Simulation summary

Sr3Ga2V3O12 [Ia-3d], neutral Ga vacancy, Ga-rich; DFT (r2SCAN); defect formation energy 0.73 eV
BaCuScS3 [Cmcm], neutral S vacancy, S-rich; DFT (r2SCAN); defect formation energy 3.71 eV
TiHfSr2O6 [P21/c], neutral vacant O site (VO), O-rich growth conditions; DFT (r2SCAN); defect formation energy 6.77 eV
LiBa2BiTe [P63/mmc], neutral Te vacancy, Te-rich; r2SCAN+rVV10; defect formation energy 4.67 eV
HfSc4N5 [Immm], neutral vacant N site (VN), N-rich growth conditions; DFT (r2SCAN); defect formation energy 4.41 eV
Hf3Y2N6 [C2/m], neutral vacant N site (VN), N-rich growth conditions; DFT (r2SCAN); defect formation energy 3.24 eV
GaAlO3 [R32], neutral O vacancy, O-rich; DFT (r2SCAN); defect formation energy 5.47 eV
TaO5As [Pca21], neutral vacant O site (VO), O-rich growth conditions; DFT (r2SCAN); defect formation energy 2.28 eV
Hf4Mg3N8 [R-3m], neutral vacant N site (VN), N-rich growth conditions; DFT (r2SCAN); defect formation energy -1.20 eV
TlCu3Al4O12 [Im-3], neutral O vacancy, O-rich; DFT (r2SCAN); defect formation energy 2.47 eV
AlRu6Ti3Si2 [C2/m], neutral vacant Ti site (VTi), Ti-rich growth conditions; DFT (r2SCAN); defect formation energy 4.83 eV
double perovskite MoCaSr2O6, neutral vacant O site (VO), O-rich growth conditions; DFT (r2SCAN); defect formation energy 4.79 eV
ZnMn12Al7Si11O48As [P1], neutral vacant O site (VO), O-rich growth conditions; r2SCAN+U; defect formation energy 2.16 eV
V3BiBa2O11 [P21/c], neutral vacant O site (Va_{O}), O-rich growth conditions; DFT (r2SCAN); defect formation energy 3.96 eV
orthorhombic MgSiN2 [Pna21], neutral vacant N site (VN), N-rich growth conditions; DFT (r2SCAN); defect formation energy 5.76 eV
rock-salt AgCl [Fm-3m], neutral Ag vacancy, Ag-rich; r2SCAN+rVV10; defect formation energy 0.68 eV
alpha-V2O5 [Pmmn], neutral V vacancy, V-rich; DFT (r2SCAN); defect formation energy 11.49 eV
Au2CuLa4As8 [P2], neutral vacant La site (VLa), La-rich growth conditions; DFT (r2SCAN); defect formation energy 5.76 eV
Ca16Si3Sb2Te7 [P1], neutral vacant Te site (VTe), Te-rich growth conditions; r2SCAN+rVV10; defect formation energy 4.31 eV
In2V2N [R-3m], neutral vacant In site (Va_{In}), In-rich growth conditions; DFT (r2SCAN); defect formation energy 1.38 eV
ZnLu2Se4 [Pnma], neutral vacant Se site (VSe), Se-rich growth conditions; r2SCAN+rVV10; defect formation energy 3.96 eV
Sc2Te2Se [P63/mmc], neutral vacant Se site (VSe), Se-rich growth conditions; DFT (r2SCAN); defect formation energy 4.65 eV
Ta2MnCu3K6Se4S8 [Fddd], neutral vacant Cu site (VCu), Cu-rich growth conditions; DFT (r2SCAN); defect formation energy 1.66 eV
ScAgSi [F-43m], neutral Ag vacancy, Ag-rich; r2SCAN+rVV10; defect formation energy 1.58 eV